formula & case & functional & remark & result \\
\hline
single oxygen vacancy with an added SH unit near the amorphous SiO$_{2}$/amorphous InGaZnO$_{4}$ heterointerface & distance from interface 1 into the amorphous InGaZnO$_{4}$: 1.3 Å & HSE06 & one site in one model; a lower structure may be missing; the passivant doesn't stay bonded at the defect; includes a wider rearrangement of the stack; not checked against measurements & SH binding energy (positive = bound) vs. the free radical, charge state +2 before and after 1.28 eV; energy released on capture of a gas-phase SH radical (E$_{F}$ = E$_{VBM}$ + E$_{g}$ in amorphous InGaZnO$_{4}$) 2.92 eV \\
a Si dangling bond (backed by three O) with added SH near the interface of nitrided SiO2 on Si(001) & 5.9 Å into the amorphous SiO2 from interface 1 & r2SCAN & one site in one model; the site was built around H, so may be tight; a lower structure may be missing; not checked against measurements & SH binding energy (positive = bound) vs. the free radical, charge state 0 before and after 2.45 eV; E$_{bind}$ (> 0 for bound) with respect to free SH•, E$_{F}$ at VBM(Si) 2.45 eV; SH-radical binding energy, positive if bound, Fermi level at the gap center of Si 2.45 eV; E$_{b}$ relative to an isolated SH radical (positive if bound), E$_{F}$ at the conduction-band minimum of Si 2.45 eV \\
Ge_2O≡Ge• dangling bond with added SH, near the Al$_{2}$O$_{3}$/Ge(001) interface & 0.8 Å below the upper Al$_{2}$O$_{3}$/Ge(001) interface (interface 1), in the Ge & HISS & one site in one model; the site was built around H, so may be tight; a lower structure may be missing; not checked against measurements & SH binding energy (positive = bound) vs. the free radical, charge state 0 before and after 2.48 eV; E$_{bind}$ (> 0 for bound) with respect to free SH•, E$_{F}$ at VBM(Ge) 2.48 eV; SH-radical binding energy, positive if bound, Fermi level at the gap center of Ge 2.32 eV; E$_{b}$ relative to an isolated SH radical (positive if bound), E$_{F}$ at the conduction-band minimum of Ge 1.85 eV \\